DFT results

the second transition state in the aqueous oxidation of the Ge-Si bond of GeH2-Si on an edge of a ten-atom cage cut from silicon and capped with H, as on a (100) face, with Si elsewhere (a cluster model of SiGe) by peracetic acid (3 further explicit waters, etchant at 1 mol/L, multistep oxidation; at this point: Ge-O forms, Ge-Si breaks, O-O breaks and H transfer) was studied in B3LYP-D4/C-PCM, where its Ge-Si distance (bond to the leaving group) equals 2.494 Å, its magnitude of the imaginary frequency equals 421 cm-1, its Ge-O distance (forming bond) equals 2.625 Å and its angle between the forming bond and the bond to the leaving group equals 41 degrees. Within B3LYP-D4/C-PCM, the first transition state in the aqueous oxidation of the Ge-Si bond of GeH2(OH)-SiH3 (a cluster model of SiGe) by H2O2 with NH3 (3 further explicit waters, etchant at 1 mol/L, its parts already together, multistep oxidation; at this point: Si-O forms) is found to have a Ge-Si distance (bond to the leaving group) of 2.392 Å and a magnitude of the imaginary frequency of 65 cm-1.